ZrNbCN (#123) by GGA-PBEsol (remark: without LO-TO splitting) => top zone-centre optical mode 607 cm⁻¹
NaCrO2 (#12), (001) in-plane biaxial strain of +1.5% by GGA-PBEsol => volume 10.2 Å3/atom